Calculated properties

When ScHg2CuTe4 in Cm is calculated with r2SCAN meta-GGA, the lowest optical phonon at the zone centre (negative if imaginary) is 16.82 cm⁻¹. When YSi2 in P6/mmm is calculated with DFT-LDA, the lowest optical phonon at the zone centre (negative if imaginary) is 129.9 cm⁻¹. We ran SevenNet-0 (machine-learned potential) on AlRbC2O6 in R-3 and found that its lowest optical phonon at the zone centre (negative if imaginary) is 71.59 cm⁻¹. We ran DFT (PBEsol) on Zn2MgO3 in P-3m1 and found that its lowest optical phonon at the zone centre (negative if imaginary) is 117.9 cm⁻¹, its mean lattice thermal conductivity at 300 K is 7.486 W/(m K), its lattice thermal conductivity across the c axis at 300 K is 8.067 W/(m K), its lattice thermal conductivity along the c axis at 300 K is 6.323 W/(m K) and its mean lattice thermal conductivity at 300 K with a single isotope of each element is 7.604 W/(m K). We ran HSE06 hybrid DFT on hexagonal diamond Si ((11-20) biaxial strain, ε = +2%) and found that its lowest optical phonon at the zone centre (negative if imaginary) is 115.5 cm⁻¹. We ran DFT (PBEsol) on TaTiC in P21/m and found that its lowest optical phonon at the zone centre (negative if imaginary) is 133.0 cm⁻¹. When MgZrRu4 in F-43m is calculated with DFT (PBEsol), the lowest optical phonon at the zone centre (negative if imaginary) is 81.34 cm⁻¹. We ran DFT (PBEsol) on SnPbSSe in R3m ((0001) biaxial strain, ε = +1.6%) and found that its lowest optical phonon at the zone centre (negative if imaginary) is 13.21 cm⁻¹. We ran DFT (PBEsol) on Al3P2Sb in P3m1 (uniaxial [11-20] strain of -2.4%) and found that its lowest optical phonon at the zone centre (negative if imaginary) is 55.81 cm⁻¹, its mean lattice thermal conductivity at 300 K is 24.62 W/(m K), its lattice thermal conductivity across the c axis at 300 K is 29.99 W/(m K), its lattice thermal conductivity along the c axis at 300 K is 13.89 W/(m K) and its mean lattice thermal conductivity at 300 K with a single isotope of each element is 24.87 W/(m K). When dry ice (CO2) is calculated with MACE-MPA-0+D3(BJ) (machine-learned potential), the lowest optical phonon at the zone centre (negative if imaginary) is 34.62 cm⁻¹. When Zn3MgS2Se2 in P3m1 (lattice parameters set to CdZn3S2Se2 values) is calculated with r2SCAN meta-GGA, the lowest optical phonon at the zone centre (negative if imaginary) is 46.44 cm⁻¹. When Au2AgTeSe3I in Cm is calculated with rev-vdW-DF2 (remark: doubtful: it relaxed to a cell whose proportions differ from the given one's by over 8%), the lowest optical phonon at the zone centre (negative if imaginary) is 16.72 cm⁻¹.